DFT results

[ωB97M-V/SMD//B3LYP-D4] the aqueous reaction H2O2 + Si(OH)3(AsH2) → H2O + Si(OH)3(OAsH2), undissociated molecules at 1 mol/L in pure water, no explicit solvent (remark: checked against only a few measurements): change in Gibbs energy on reaction at 25 °C = -398.2 kJ/mol, change in electronic energy on reaction = -413.4 kJ/mol